First-principles data

Within rev-vdW-DF2, the reaction RuCp2* + O* → Ru(Cp)* + cyclo[CH(O)CHCHCHCH]* on Ru(0001) (remark: this method missed its lab check; the path may rise further; only an estimate, as no saddle converged) is found to have an energy barrier measured from the isolated adsorbed reactants of 1.29 eV.
Within RPBE//rev-vdW-DF2, the step in which adsorbed Ir(CH2CHCH2) and adsorbed O react to give adsorbed Ir(CH2CHCH) and adsorbed OH on Ir(111) is found to have an energy barrier measured from the isolated adsorbed reactants of 1.74 eV.
the RhSi(011) surface process RhCl3* + SiCl3* → RhCl2* + SiCl4* (terminating layer Si, MnP-type crystal, axis order b < a < c) was studied in RPBE//rev-vdW-DF2 (remark: further bonds break past the saddle), where its energy barrier measured from the isolated adsorbed reactants equals 1.19 eV.
the reaction of the adsorbed tetramethylethylenediamine complex Ni(tmeda)Cl2 with adsorbed Al(CH3)2 to yield the adsorbates Ni(tmeda)Cl and Al(CH3)2Cl on NiAl(110) terminated by aluminum and nickel (tmeda: tetramethylethylenediamine) was studied in RPBE//rev-vdW-DF2 (remark: only an estimate, as no saddle converged; further bonds break past the saddle), where its energy barrier measured from the isolated adsorbed reactants equals 0.35 eV.
Within r²SCAN+rVV10//rev-vdW-DF2, the reaction NH3* + Br* → NH2* + HBr* on Mo/N-terminated β-Mo2N(001) (remark: the same calculation in rev-vdW-DF2 missed its lab check; the program warned about an electronic state) is found to have an energy barrier measured from the isolated adsorbed reactants of 2.08 eV.
Within rev-vdW-DF2, Al(CH3CH(CH2)CH3)2* + TaCl5* → Al(CH3CH(CH2)CH3)2Cl* + TaCl4* on the Al-terminated Al3Ta(110) surface (remark: this method missed its lab check; a lower minimum lies just before the saddle) is found to have an energy barrier measured from the isolated adsorbed reactants of 0.11 eV.
Within optB88-vdW//rev-vdW-DF2, Al(CH3)3* + IrF6* → Al(CH3)3F* + IrF5* on IrAl(110) (Al/Ir termination) (remark: the same calculation in rev-vdW-DF2 missed its lab check; a bond is so stretched that an adsorbate may be little more than its pieces; the surface itself rearranges; the barrier may be far too high, as the path may not begin at the reactant's lowest pose; only an estimate, as no saddle converged) is found to have an energy barrier measured from the isolated adsorbed reactants of 1.00 eV.
Within r²SCAN+rVV10//rev-vdW-DF2, the reaction CHCHC(C)O* + O* → CCHC(C)O* + OH* on Mo(321) (remark: the same calculation in rev-vdW-DF2 missed its lab check) is found to have an energy barrier measured from the isolated adsorbed reactants of 1.30 eV.
Within optB88-vdW//rev-vdW-DF2, the step in which adsorbed CH3CNCH3 and adsorbed O react to give adsorbed CH3NCCH2 and adsorbed OH on Cu(111) (remark: the same calculation in rev-vdW-DF2 missed its lab check) is found to have an energy barrier measured from the isolated adsorbed reactants of 0.72 eV.
the reaction cyclo[C(CHCH)CHCHCHCH]* + O* → cyclo[C(CHC)CHCHCHCH]* + OH* on Ni(111) was studied in RPBE//rev-vdW-DF2, where its energy barrier measured from the isolated adsorbed reactants equals 1.40 eV.
Within RPBE//rev-vdW-DF2, the reaction Co(tmeda)Cl2* + SiH3* → Co(tmeda)Cl* + SiH3Cl* on Co/Si-terminated CoSi(100) (tmeda: tetramethylethylenediamine) (remark: the barrier may be far too high, as the path may not begin at the reactant's lowest pose) is found to have an energy barrier measured from the isolated adsorbed reactants of 0.58 eV.
Within RPBE//rev-vdW-DF2, the reaction MoBr4* + Si* → MoBr3* + SiBr* on Si-terminated Mo3Si(110) (remark: the saddle has no imaginary mode on a rigid slab; the barrier may be too low, as DFT didn't follow the whole path) is found to have an energy barrier measured from the isolated adsorbed reactants of 0.42 eV.